Computed values

We ran collision-limit rate theory on PBE0-D3(BJ)//ωB97X-D3(BJ) on the exchange reaction NiHCl(g) + BH3(g) → NiH2(g) + BH2Cl(g) (remark: not checked against measurements; no saddle was found, and the real rate may be far lower; a ground state's spin is unsure; the pair may be trapped as a complex) and found that its log10 of an upper limit on the rate constant (cm³ molecule⁻¹ s⁻¹) at 100 °C in the high-pressure limit is -15.9, its log10 of an upper limit on the rate constant (cm³ molecule⁻¹ s⁻¹) at 200 °C in the high-pressure limit is -14.5, its log10 of an upper limit on the rate constant (cm³ molecule⁻¹ s⁻¹) at 300 °C in the high-pressure limit is -13.5 and its log10 of an upper limit on the rate constant (cm³ molecule⁻¹ s⁻¹) at 400 °C in the high-pressure limit is -12.8.

We ran collision-limit rate theory on r2SCAN-D4//ωB97X-D3(BJ) on the protolytic elimination of HBr from ScHBr2 + H2 to form ScH2Br in the gas phase (remark: the same calculation in ωB97M-V missed its lab check on rates; no saddle was found, and the real rate may be far lower) and found that its log10 of an upper limit on the rate constant (cm³ molecule⁻¹ s⁻¹) at 100 °C in the high-pressure limit is -40.1, its log10 of an upper limit on the rate constant (cm³ molecule⁻¹ s⁻¹) at 200 °C in the high-pressure limit is -33.3, its log10 of an upper limit on the rate constant (cm³ molecule⁻¹ s⁻¹) at 300 °C in the high-pressure limit is -28.8 and its log10 of an upper limit on the rate constant (cm³ molecule⁻¹ s⁻¹) at 400 °C in the high-pressure limit is -25.7.

We ran collision-limit rate theory on PW6B95-D3(BJ)//ωB97X-D3(BJ) on the gas-phase ligand exchange Ni(CH2CHCH2)Cp + GeH4 → NiHCp + GeH3CH2CHCH2 (remark: not checked against measurements; no saddle was found, and the real rate may be far lower; needs a change of spin, so may be far slower; a second search found a slower path, over a saddle) and found that its upper limit of log10 of the reaction rate constant in cm³ per molecule per second (S = 0 pathway, 100 °C, P → ∞) is -21.2, its upper limit of log10 of the reaction rate constant in cm³ per molecule per second (S = 0 pathway, 200 °C, P → ∞) is -17.9, its upper limit of log10 of the reaction rate constant in cm³ per molecule per second (S = 0 pathway, 300 °C, P → ∞) is -15.7 and its upper limit of log10 of the reaction rate constant in cm³ per molecule per second (S = 0 pathway, 400 °C, P → ∞) is -14.2.

When the gas-phase ligand exchange Ni(CH2CHCH2)Cp + In(CH3)3 → Ni(CH3)Cp + In(CH2CHCH2)(CH3)2 is calculated with collision-limit rate theory on PBE0-D3(BJ)//ωB97X-D3(BJ) (remark: not checked against measurements; no saddle was found, and the real rate may be far lower; one step's saddle wasn't found in DFT; needs a change of spin, so may be far slower; another path, which needs no crossing of spins, may set the rate), the base-10 logarithm of an upper bound to the triplet-path bimolecular rate constant in cm³ molecule⁻¹ s⁻¹ at 100 °C in the high-pressure limit is -21.6, the base-10 logarithm of an upper bound to the triplet-path bimolecular rate constant in cm³ molecule⁻¹ s⁻¹ at 200 °C in the high-pressure limit is -18.6, the base-10 logarithm of an upper bound to the triplet-path bimolecular rate constant in cm³ molecule⁻¹ s⁻¹ at 300 °C in the high-pressure limit is -16.6 and the base-10 logarithm of an upper bound to the triplet-path bimolecular rate constant in cm³ molecule⁻¹ s⁻¹ at 400 °C in the high-pressure limit is -15.3.

When the gas-phase ligand exchange ZrH2F2 + AlH3 → ZrH3F + AlH2F is calculated with collision-limit rate theory on PW6B95-D3(BJ)//ωB97X-D3(BJ) (remark: not checked against measurements; no saddle was found, and the real rate may be far lower; the pair may be trapped as a complex), the log10 of an upper limit on the rate constant (cm³ molecule⁻¹ s⁻¹) at 100 °C in the high-pressure limit is -16.5, the log10 of an upper limit on the rate constant (cm³ molecule⁻¹ s⁻¹) at 200 °C in the high-pressure limit is -14.9, the log10 of an upper limit on the rate constant (cm³ molecule⁻¹ s⁻¹) at 300 °C in the high-pressure limit is -13.8 and the log10 of an upper limit on the rate constant (cm³ molecule⁻¹ s⁻¹) at 400 °C in the high-pressure limit is -13.1.

When the exchange reaction NiCl2(g) + Ga(CH3)3(g) → Ni(CH3)Cl(g) + Ga(CH3)2Cl(g) is calculated with collision-limit rate theory on CCSD(T)//ωB97X-D3(BJ) (remark: not checked against measurements; no saddle was found, and the real rate may be far lower; the pair may be trapped as a complex), the log10 of an upper limit on the rate constant (cm³ molecule⁻¹ s⁻¹) at 100 °C in the high-pressure limit is -9.9, the log10 of an upper limit on the rate constant (cm³ molecule⁻¹ s⁻¹) at 200 °C in the high-pressure limit is -9.7, the log10 of an upper limit on the rate constant (cm³ molecule⁻¹ s⁻¹) at 300 °C in the high-pressure limit is -9.6 and the log10 of an upper limit on the rate constant (cm³ molecule⁻¹ s⁻¹) at 400 °C in the high-pressure limit is -9.5.

When the gas-phase ligand exchange ZrH3Cl + BH3 → ZrH4 + BH2Cl is calculated with collision-limit rate theory on r2SCAN-D4//ωB97X-D3(BJ) (remark: not checked against measurements; no saddle was found, and the real rate may be far lower; the pair may be trapped as a complex), the log10 of an upper limit on the rate constant (cm³ molecule⁻¹ s⁻¹) at 100 °C in the high-pressure limit is -27.3, the log10 of an upper limit on the rate constant (cm³ molecule⁻¹ s⁻¹) at 200 °C in the high-pressure limit is -23.5, the log10 of an upper limit on the rate constant (cm³ molecule⁻¹ s⁻¹) at 300 °C in the high-pressure limit is -21.0 and the log10 of an upper limit on the rate constant (cm³ molecule⁻¹ s⁻¹) at 400 °C in the high-pressure limit is -19.3.

When the protolytic elimination of HF from Ta(NH2)F4 + NH3 to form Ta(NH2)2F3 in the gas phase is calculated with collision-limit rate theory on r2SCAN-D4//ωB97X-D3(BJ) (remark: the same calculation in ωB97M-V missed its lab check on rates; no saddle was found, and the real rate may be far lower), the log10 of an upper limit on the rate constant (cm³ molecule⁻¹ s⁻¹) at 100 °C in the high-pressure limit is -21.1, the log10 of an upper limit on the rate constant (cm³ molecule⁻¹ s⁻¹) at 200 °C in the high-pressure limit is -18.6, the log10 of an upper limit on the rate constant (cm³ molecule⁻¹ s⁻¹) at 300 °C in the high-pressure limit is -16.9 and the log10 of an upper limit on the rate constant (cm³ molecule⁻¹ s⁻¹) at 400 °C in the high-pressure limit is -15.7.

When the exchange reaction ScH2Cl(g) + SiH4(g) → ScH3(g) + SiH3Cl(g) is calculated with collision-limit rate theory on PBE0-D3(BJ)//ωB97X-D3(BJ) (remark: not checked against measurements; no saddle was found, and the real rate may be far lower), the log10 of an upper limit on the rate constant (cm³ molecule⁻¹ s⁻¹) at 100 °C in the high-pressure limit is -29.9, the log10 of an upper limit on the rate constant (cm³ molecule⁻¹ s⁻¹) at 200 °C in the high-pressure limit is -25.5, the log10 of an upper limit on the rate constant (cm³ molecule⁻¹ s⁻¹) at 300 °C in the high-pressure limit is -22.6 and the log10 of an upper limit on the rate constant (cm³ molecule⁻¹ s⁻¹) at 400 °C in the high-pressure limit is -20.6.

We ran collision-limit rate theory on CCSD(T)//ωB97X-D3(BJ) on the gas-phase ligand exchange TaH2F3 + AlH3 → TaH3F2 + AlH2F (remark: not checked against measurements; no saddle was found, and the real rate may be far lower; the pair may be trapped as a complex) and found that its log10 of an upper limit on the rate constant (cm³ molecule⁻¹ s⁻¹) at 100 °C in the high-pressure limit is -9.4, its log10 of an upper limit on the rate constant (cm³ molecule⁻¹ s⁻¹) at 200 °C in the high-pressure limit is -9.3, its log10 of an upper limit on the rate constant (cm³ molecule⁻¹ s⁻¹) at 300 °C in the high-pressure limit is -9.3 and its log10 of an upper limit on the rate constant (cm³ molecule⁻¹ s⁻¹) at 400 °C in the high-pressure limit is -9.2.

When the gas-phase oxidative addition Ir(EtCp) + SiHCl3 → IrH(SiCl3)(EtCp) is calculated with collision theory for hard spheres 5 Å across (remark: not checked against measurements; no saddle was found, and the real rate may be far lower; needs a change of spin, so may be far slower; may be far slower at low pressure), the upper limit of log10 of the reaction rate constant in cm³ per molecule per second (S = 0 pathway, 100 °C, P → ∞) is -9.6, the upper limit of log10 of the reaction rate constant in cm³ per molecule per second (S = 0 pathway, 200 °C, P → ∞) is -9.6, the upper limit of log10 of the reaction rate constant in cm³ per molecule per second (S = 0 pathway, 300 °C, P → ∞) is -9.5 and the upper limit of log10 of the reaction rate constant in cm³ per molecule per second (S = 0 pathway, 400 °C, P → ∞) is -9.5.

When the gas-phase addition of GeH4 to rhodium mono(acetylacetonate) producing RhH(GeH3)(acac) (acac: acetylacetonate) is calculated with collision theory for hard spheres 5 Å across (remark: not checked against measurements; no saddle was found, and the real rate may be far lower; needs a change of spin, so may be far slower; may be far slower at low pressure), the upper limit of log10 of the reaction rate constant in cm³ per molecule per second (S = 0 pathway, 100 °C, P → ∞) is -9.5, the upper limit of log10 of the reaction rate constant in cm³ per molecule per second (S = 0 pathway, 200 °C, P → ∞) is -9.5, the upper limit of log10 of the reaction rate constant in cm³ per molecule per second (S = 0 pathway, 300 °C, P → ∞) is -9.4 and the upper limit of log10 of the reaction rate constant in cm³ per molecule per second (S = 0 pathway, 400 °C, P → ∞) is -9.4.

When the gas-phase abstraction Ir(MeCp)(chd) + Cl → Ir(cyclo[CH2CHCHCHCHCH])(MeCp) + HCl (chd: 1,3-cyclohexadiene) is calculated with collision theory for hard spheres 5 Å across (remark: not checked against measurements; no saddle was found, and the real rate may be far lower; one step's saddle wasn't found in DFT), the log10 of an upper limit on the rate constant (cm³ molecule⁻¹ s⁻¹) at 100 °C in the high-pressure limit is -9.4, the log10 of an upper limit on the rate constant (cm³ molecule⁻¹ s⁻¹) at 200 °C in the high-pressure limit is -9.4, the log10 of an upper limit on the rate constant (cm³ molecule⁻¹ s⁻¹) at 300 °C in the high-pressure limit is -9.3 and the log10 of an upper limit on the rate constant (cm³ molecule⁻¹ s⁻¹) at 400 °C in the high-pressure limit is -9.3.

When the exchange reaction HfHI3(g) + AlH3(g) → HfH2I2(g) + AlH2I(g) is calculated with collision-limit rate theory on PW6B95-D3(BJ)//ωB97X-D3(BJ) (remark: not checked against measurements; no saddle was found, and the real rate may be far lower; the pair may be trapped as a complex), the log10 of an upper limit on the rate constant (cm³ molecule⁻¹ s⁻¹) at 100 °C in the high-pressure limit is -15.2, the log10 of an upper limit on the rate constant (cm³ molecule⁻¹ s⁻¹) at 200 °C in the high-pressure limit is -13.6, the log10 of an upper limit on the rate constant (cm³ molecule⁻¹ s⁻¹) at 300 °C in the high-pressure limit is -12.5 and the log10 of an upper limit on the rate constant (cm³ molecule⁻¹ s⁻¹) at 400 °C in the high-pressure limit is -11.7.

When the exchange reaction HfHCl3(g) + AlH3(g) → HfH2Cl2(g) + AlH2Cl(g) is calculated with collision-limit rate theory on PW6B95-D3(BJ)//ωB97X-D3(BJ) (remark: not checked against measurements; no saddle was found, and the real rate may be far lower; the pair may be trapped as a complex), the log10 of an upper limit on the rate constant (cm³ molecule⁻¹ s⁻¹) at 100 °C in the high-pressure limit is -15.3, the log10 of an upper limit on the rate constant (cm³ molecule⁻¹ s⁻¹) at 200 °C in the high-pressure limit is -13.8, the log10 of an upper limit on the rate constant (cm³ molecule⁻¹ s⁻¹) at 300 °C in the high-pressure limit is -12.8 and the log10 of an upper limit on the rate constant (cm³ molecule⁻¹ s⁻¹) at 400 °C in the high-pressure limit is -12.0.

We ran collision theory for hard spheres 5 Å across on the gas-phase oxidative addition Rh(MeCp) + SiHCl3 → RhH(SiCl3)(MeCp) (remark: not checked against measurements; no saddle was found, and the real rate may be far lower; needs a change of spin, so may be far slower; may be far slower at low pressure) and found that its upper limit of log10 of the reaction rate constant in cm³ per molecule per second (S = 0 pathway, 100 °C, P → ∞) is -9.6, its upper limit of log10 of the reaction rate constant in cm³ per molecule per second (S = 0 pathway, 200 °C, P → ∞) is -9.5, its upper limit of log10 of the reaction rate constant in cm³ per molecule per second (S = 0 pathway, 300 °C, P → ∞) is -9.5 and its upper limit of log10 of the reaction rate constant in cm³ per molecule per second (S = 0 pathway, 400 °C, P → ∞) is -9.5.